Computed values

## AlH₂(Me-amd)* decomposition to AlH₂* and Me-amd* on Ir(111), Me-amd: N,N'-dimethylacetamidinate
optB88-vdW//rev-vdW-DF2 results
remark: the same calculation in rev-vdW-DF2 missed its lab check
apparent activation barrier, referenced to the gas-phase reactant: -3.38 eV